We ran PBEsol on the (100) surface plane of Cu2AlBSe4 [No. 82] (thickness t = 5.4 Å) (remark: doubtful: the cells may differ in a second way, such as a distortion that only some of them made, so their differences needn't come from the stated change) and found that its ionization potential is 5.6 eV. We ran HSE06 on the (11-20) surface plane of Al3B2As5 [No. 160] (thickness t = 7.5 Å) and found that its ionization potential is 5.6 eV. When a sheet of LiO2Cl [P42/ncm] (3 layers) is calculated with HSE12s, the ionization potential is 6.0 eV. We ran r2SCAN on the (11-20) surface plane of BaLaNO [No. 160] (thickness t = 5.7 Å) and found that its ionization potential is 2.2 eV. When the (010) surface plane of AgGe2As3 [No. 9] (thickness t = 18.3 Å) is calculated with HSE06, the ionization potential is 4.9 eV. When the (110) surface plane of In2SbBi [No. 122] (thickness t = 9.4 Å) is calculated with HLE16, the ionization potential is 5.4 eV. We ran LDA on a nitrogen dopant on an oxygen site (N(O)) in a sheet of H2P2ZrO6 (1 in every 18 substituted) (remark: doubtful) and found that its ionization potential is 6.1 eV. We ran r2SCAN on the (110) surface plane of lithium metasilicate [No. 36] (thickness t = 4.7 Å) and found that its ionization potential is 5.9 eV.